Y3ThRu4 (space group R-3m) | DFT-r2SCAN | density of states at the Fermi level 0.46 per eV per atom
hafnium iron boride HfFeB2 (space group Pnma) | DFT-r2SCAN | density of states at the Fermi level 0.30 per eV per atom
lanthanum tin antimonide LaSnSb (space group Cmcm) | r2SCAN+rVV10 | density of states at the Fermi level 0.45 per eV per atom
cesium iron bromide CsFe2Br8 (space group C2/m) | r2SCAN+U+rVV10 | density of states at the Fermi level 0.12 per eV per atom
indium tin oxide InSnO2 (space group R-3m) | DFT-r2SCAN | density of states at the Fermi level 0.12 per eV per atom
intermetallic Ti7Zn (space group I4/mmm) | DFT-r2SCAN | density of states at the Fermi level 1.12 per eV per atom
rhodium platinum germanide RhPtGe2 (space group P2_1/m) | DFT-r2SCAN | density of states at the Fermi level 0.14 per eV per atom
intermetallic LiErSn (space group P6_3mc) | DFT-r2SCAN | density of states at the Fermi level 0.18 per eV per atom
intermetallic Mn2Ni3Zn (space group P4/mmm) | DFT-r2SCAN | density of states at the Fermi level 0.34 per eV per atom
strontium hafnium arsenide SrHf3As4 (space group P6_3/mmc) | DFT-r2SCAN | density of states at the Fermi level 0.29 per eV per atom
Mg2Cu4Al3 (space group Cmce) | DFT-r2SCAN | density of states at the Fermi level 0.35 per eV per atom
calcium gallium germanide Ca3Ga4Ge4 (space group Immm) | DFT-r2SCAN | density of states at the Fermi level 0.29 per eV per atom
manganese iridium germanide Mn4Ir7Ge6 (space group Im-3m) | DFT-r2SCAN | density of states at the Fermi level 0.32 per eV per atom
intermetallic AgInBi (space group F-43m) | r2SCAN+rVV10 | density of states at the Fermi level 0.47 per eV per atom
intermetallic Ti2Zn17 (space group R-3m) | DFT-r2SCAN | density of states at the Fermi level 0.32 per eV per atom
plutonium(III) selenide (space group Pnma) | r2SCAN+rVV10 | density of states at the Fermi level 0.050 per eV per atom